Computed values

| Compound | Space group | Case | Method | Remark | Formation energy [eV] |
|---|---|---|---|---|---|
| Na$_2$Ti$_2$Sb$_2$O | I4/mmm, no. 139 | point defect Va$_{\mathrm{Na}}^{×}$, 35-atom simulation cell, with respect to the elemental phases | PET-OMat-S (machine-learned potential) | - | 0.70 |
| ordered Zn$_{0.5}$Cd$_{0.5}$Te | R3m, no. 160 | point defect Va$_{\mathrm{Te}}^{×}$ (next to 1 Cd and 3 Zn), 28-atom simulation cell, with respect to the elemental phases | WC | doubtful: it includes the strain energy of another functional's geometry | 2.95 |
| ordered Mg$_{0.5}$Zn$_{0.5}$O | C2/m, no. 12 | point defect Va$_{\mathrm{Mg}}^{×}$, 48-atom simulation cell, with respect to the elemental phases | PBEsol | - | 7.17 |
| MgCdHgSe$_3$ | P3m1, no. 156 | point defect Va$_{\mathrm{Mg}}^{×}$, 24-atom simulation cell, with respect to the elemental phases | revPBE | doubtful: it includes the strain energy of another functional's geometry | 4.20 |
| NbSe2 | - | neutral Nb-on-Se antisite in a sheet, 36-atom cell, Se-rich | PBE | doubtful: it includes the strain energy of another functional's geometry | 5.07 |
| MgCu$_2$ZrC$_2$ | P4/mmm, no. 123 | point defect Va$_{\mathrm{Cu}}^{×}$, 24-atom simulation cell, with respect to the elemental phases | revTPSS | doubtful: it includes the strain energy of another functional's geometry | 1.78 |
| silica | Pna2$_1$, no. 33 | point defect Va$_{\mathrm{O}}^{×}$ (site 2 of 2), 24-atom simulation cell, Si-rich chemical potentials | SevenNet-0 (machine-learned potential) | - | 1.08 |
| Y$_2$GeSiO$_7$ | Cm, no. 8 | point defect Va$_{\mathrm{O}}^{×}$ (site 5 of 5), 33-atom simulation cell, with respect to the elemental phases | PBE | - | 5.94 |
| HfWC | P3m1, no. 156 | point defect Va$_{\mathrm{C}}^{×}$, 27-atom simulation cell, with respect to the elemental phases | r2SCAN | - | 2.95 |
| magnesium cyanamide | R$\bar{3}$m, no. 166 | point defect Va$_{\mathrm{Mg}}^{×}$, 32-atom simulation cell, with respect to the elemental phases | PBEsol | - | 6.81 |
| ordered TiSi$_{0.5}$Ge$_{0.5}$ | P2/m, no. 10 | point defect Ge$_{\mathrm{Ti}}^{×}$, 24-atom supercell, +1.5% in-plane biaxial strain, (001)-oriented in the ordered crystal's frame, pure-element reservoirs | PBE | doubtful: it includes the strain energy of another functional's geometry | 1.78 |
| HfZr2TiSi8 | Cm | neutral Si vacancy (site 7 of 8), 36-atom cell, from the pure elements | r2SCAN | - | 1.34 |
| ε-dititanium nitride | - | point defect Va$_{\mathrm{Ti}}^{×}$, 24-atom simulation cell, N-rich chemical potentials | PBE | - | 1.71 |
| ordered Sn$_{0.125}$Ge$_{0.875}$ | P$\bar{4}$3m, no. 215 | point defect Va$_{\mathrm{Sn}}^{×}$, 32-atom simulation cell, Ge-rich chemical potentials | RPBE | - | 2.48 |
| Sn$_2$ZrPtS$_4$Se$_4$ | - | point defect Va$_{\mathrm{Sn}}^{×}$ in a sheet, 36-atom simulation cell, with respect to the elemental phases | r2SCAN | - | 3.62 |
| SnSi4Ge5 | Cm | neutral Ge vacancy (next to 4 Si), 30-atom cell, from the pure elements | r2SCAN | doubtful: it includes the strain energy of another functional's geometry | 2.30 |
| ordered In$_2$Te$_{2.5}$S$_{0.5}$ | Cm, no. 8 | point defect Va$_{\mathrm{Te}}^{×}$ (site 3 of 3), 30-atom simulation cell, with respect to the elemental phases | r2SCAN | - | 1.04 |
| InGaAlN$_3$ | Imm2, no. 44 | point defect Va$_{\mathrm{In}}^{×}$, 30-atom simulation cell, with respect to the elemental phases | r2SCAN | doubtful: it includes the strain energy of another functional's geometry | 5.60 |
| GaAlO3 | Cm | neutral Ga vacancy (6-fold site), 30-atom cell, from the pure elements | SevenNet-l3i5 (machine-learned potential) | - | 8.94 |
| Ti$_3$Ta$_3$Al$_2$C$_4$ | P$\bar{3}$m1, no. 164 | point defect Ti$_{\mathrm{i}}^{×}$, 48-atom simulation cell, with respect to the elemental phases | r2SCAN | doubtful | 2.95 |
| Nb$_2$OC | Imm2, no. 44 | point defect Va$_{\mathrm{Nb}}^{×}$ (next to 4 C and 2 O), 36-atom simulation cell, with respect to the elemental phases | r2SCAN | - | 4.04 |
| fluorite-type nickel disilicide | - | point defect Va$_{\mathrm{Ni}}^{×}$, 24-atom simulation cell, Ni-rich chemical potentials | MACE-MPA-0 (machine-learned potential) | - | 2.31 |
| Co$_2$HfSi$_2$ | I4/mmm, no. 139 | point defect Va$_{\mathrm{Hf}}^{×}$, 25-atom supercell, -1.5% in-plane biaxial strain, (001)-oriented in the ordered crystal's frame, pure-element reservoirs | SevenNet-0 (machine-learned potential) | - | 3.53 |
| ordered Ga$_{0.5}$Al$_{0.5}$P | R3m, no. 160 | point defect Va$_{\mathrm{Ga}}^{×}$, 28-atom simulation cell, with respect to the elemental phases | MACE-MPA-0+D3(BJ) (machine-learned potential) | - | 2.97 |
| Mg$_{17}$Tl$_6$Al$_6$ | C2, no. 5 | point defect Va$_{\mathrm{Mg}}^{×}$ (site 7 of 9), 29-atom simulation cell, with respect to the elemental phases | vdW-DF | doubtful: it includes the strain energy of another functional's geometry | -0.61 |
| ordered Ga$_{0.5}$Al$_{0.5}$P$_{0.5}$Sb$_{0.5}$ | R3m, no. 160 | point defect Sb$_{\mathrm{Al}}^{×}$, 28-atom simulation cell, with respect to the elemental phases | MS2 | doubtful: it includes the strain energy of another functional's geometry | 2.46 |
| NiCuAl2 | P4/mmm | neutral Cu-on-Ni antisite, 32-atom cell, from the pure elements | AM05 | doubtful: it includes the strain energy of another functional's geometry | 1.03 |
| MgInAlO$_4$ | R3m, no. 160 | point defect Al$_{\mathrm{i}}^{×}$, 28-atom simulation cell, with respect to the elemental phases | PBEsol | doubtful | 3.58 |
| TiAlO3 | R3c | neutral Ti vacancy, 40-atom cell, from the pure elements | MACE-MPA-0 (machine-learned potential) | - | 0.08 |
| HfZrCrN$_3$ | P3m1, no. 156 | point defect Va$_{\mathrm{N}}^{×}$ (next to 3 Cr and 3 Hf), 36-atom simulation cell, with respect to the elemental phases | SevenNet-0 (machine-learned potential) | - | 2.12 |
| InGa7Se8 | P1 | neutral Ga vacancy (site 2 of 7), 32-atom cell, from the pure elements | PBE+D4 | doubtful: it includes the strain energy of another functional's geometry | 1.97 |
| NaPt2Se3 | P63mc | neutral Pt vacancy (4-fold site), 24-atom cell, from the pure elements | revTPSS | doubtful: it includes the strain energy of another functional's geometry | 1.40 |